Simulation summary

SOGGA gives BaCdPt in No. 129 (remark: without LO-TO splitting) a highest zone-center phonon frequency of 135 cm-1.
MS0 predicts that Y₂Sc₂Ge₂N in No. 139 (remark: doubtful: it includes the strain energy of another functional's geometry) has a formation energy of -1.24 eV/atom.
DD-r2SCANH predicts that Be₂CuAlTe₄ in No. 121 has a calculated band gap of 2.46 eV.
LDA gives RuAs4 in C2221 a volume of 18.3 Å³/atom.
SCAN+rVV10 predicts that P2Br3I3 in P-6 (at 3 GPa) has a volume of 29.1 Å³/atom.
PBEsol+SOC gives U₂TlSe₆ in No. 71 a net magnetic moment of 0.30 μB/atom.
HSE06 predicts that KUF₆ in No. 148 (remark: doubtful; without LO-TO splitting) has a highest zone-center phonon frequency of 616 cm-1.
MACE-MPA-0 (machine-learned potential) predicts that Al2TeS in P4/mmm has a formation energy of -0.26 eV/atom.
PBEsol gives Ti₂NbCo₆Ni₃ in No. 160 (remark: without LO-TO splitting) a highest zone-center phonon frequency of 302 cm-1.
MGGAC gives Co₅Si in No. 65 ((100)-layered antiferromagnetic order) a net magnetic moment of 0.00 μB/atom.
PET-MAD-S 1.6 (machine-learned potential) predicts that MgInSnSb in No. 99 (uniaxial ε_[001] = +1.5%, ε_⊥ = 0) has an energy relative to the unstrained cell of 0.686 meV/atom and a uniaxial stress, positive in tension of 0.604 GPa.
LDA predicts that MnIr2Ge in Fm-3m has a density of states within about 0.2 eV of the Fermi level of 0.701 states/eV per atom, a mean Fermi velocity of 3.000 10⁵ m/s, a spin polarisation near the Fermi level of -1.05 % and a largest spin moment on one atom of 3.551 μB.
PBEsol gives Ge₄Sn₃Se₂Te₅ in No. 160 a volume of 26.8 Å³/atom.
HISS gives Sr₂AsF in No. 166 a lowest optical phonon at the zone centre (negative if imaginary) of -90.95 cm⁻¹.
HSE06 predicts that MnFe2PdPt2 in P4mm (remark: not the ground state; doubtful: the cell isn't fully relaxed) has a net magnetic moment of 2.03 μB/atom.
SevenNet-l3i5 (machine-learned potential) predicts that CdSiP₂ in No. 115 has a volume of 21.8 Å³/atom.
r²SCAN predicts that Ni4IrCu2 in C2/m has a bulk modulus of 225 GPa.
PBEsol gives PtAl₃ in No. 194 (remark: doubtful) a density of states within about 0.2 eV of the Fermi level of 0.452 states/eV per atom.
PBEsol+D3(BJ) predicts that CO2-III in Cmce (at 2 GPa) has a mean electron effective mass of 0.75 m_e.
AM05 predicts that La₂S₂HF in No. 51 (remark: doubtful: it includes the strain energy of another functional's geometry) has an energy relative to the P-6m2 order of 4.981 meV/atom.
PBEsol gives AgIn₈Bi₂ in No. 12 (biaxially strained by -2.4% in the (100) plane) a volume of 25.9 Å³/atom.
optB86b-vdW gives Ti5CoSi2 in P-4m2 a volume of 14.2 Å³/atom.
PBE0 predicts that Cd₃HgS₂Te₂ in No. 25 has a calculated band gap of 1.72 eV.
HSE06 predicts that MoNbAs3 in C2/m (-2.4% biaxial strain in the (100) plane, other dimensions held) has a calculated band gap of 0.00 eV.